First-principles data

crystal & case & theory & remark & saddle-point energy relative to the initial site, ZPE not included [eV] \\
\hline
outward diffusion of F at the stepped Rh(211) surface & the most weakly bound atom of an adsorbed layer of 5.6 F atoms/nm² (4 per cell), with the others left on the surface, from its most stable site 2.15 to 4.3 Å deep to that up to 2.15 Å deep & BEEF-vdW on rescaled rev-vdW-DF2 geometries & not checked against measurements; the saddle leads to a state with a displaced host atom; not the effective barrier, as the route passes a lower minimum that would trap the atom & 0.20 \\
F out-diffusion at the Co/Si-terminated CoSi$_2$(110) surface & least tightly bound of 4 adsorbed F per cell (4.9 per nm²), returning to its most stable surface site from its most stable site up to 2.15 Å below, with the others kept on the surface & RPBE on rescaled rev-vdW-DF2 geometries & not checked against measurements; metastable, as a structure with a displaced host atom lies over 1 eV lower; not the effective barrier, as the route passes a lower minimum that would trap the atom & 0.48 \\
B out-diffusion at the Al/Co-terminated CoAl(110) surface & 1.5 B/nm², most stable site at 2.15–4.3 Å depth → most stable site at depth ≤ 2.15 Å & rev-vdW-DF2 & not checked against measurements; a whole plane shifted sideways, so it may depend on the slab's size; not the effective barrier, as the route passes a lower minimum that would trap the atom & 0.59 \\
C out-diffusion at the Si-terminated tetragonal WSi$_2$(112) surface & 1.2 C/nm², most stable site at 2.15–4.3 Å depth → most stable site at depth ≤ 2.15 Å & rev-vdW-DF2 & not checked against measurements; a host atom moved far off its site; the saddle leads to a state with a displaced host atom; not the effective barrier, as the route passes a lower minimum that would trap the atom & 0.37 \\
Cl diffusion away from the bulk at the Si-terminated NiSi$_2$(111) surface & areal density 2.0 Cl atoms/nm², from the strongest binding site no more than 2.58 Å below the surface to the strongest one on it & BEEF-vdW on rescaled rev-vdW-DF2 geometries & not checked against measurements; a host atom moved far off its site; metastable, as a structure with a displaced host atom lies over 1 eV lower; a lower route may have been missed; the saddle leads to a state with a displaced host atom; not the effective barrier, as the route passes a lower minimum that would trap the atom & 0.01 \\
C diffusion away from the bulk at the Al-terminated NiAl(100) surface & areal density 1.5 C atoms/nm², from the strongest binding site no more than 2.15 Å below the surface to the strongest one on it & rev-vdW-DF2 & not checked against measurements; a host atom moved far off its site; metastable, as a structure with a displaced host atom lies lower; a lower minimum on the inner side makes the barrier from there higher; the saddle leads to a state with a displaced host atom; not the effective barrier, as the route passes a lower minimum that would trap the atom & 0.00 \\
inward diffusion of O at the Al-terminated RuAl(100) surface & the most weakly bound atom of an adsorbed layer of 5.6 O atoms/nm² (4 per cell), with the others left on the surface, from its most stable site up to 2.15 Å deep to that 2.15 to 4.3 Å deep & BEEF-vdW on rescaled rev-vdW-DF2 geometries & not checked against measurements; metastable, as a structure with another adatom moved lies lower; a lower minimum on the outer side makes the barrier from there higher; the saddle leads to a state with another adatom moved; not the effective barrier, as the route passes a lower minimum that would trap the atom & 1.13 \\
P penetration into TiSi(210) (Si/Ti termination) & axes b < c < a, 1.0 P atoms/nm², from its most stable site up to 2.15 Å deep to that 2.15 to 4.3 Å deep & BEEF-vdW on rescaled rev-vdW-DF2 geometries & not checked against measurements; metastable, as a structure with a displaced host atom lies over 1 eV lower; the saddle leads to a state with a displaced host atom; not the effective barrier, as the route passes a lower minimum that would trap the atom & 1.23 \\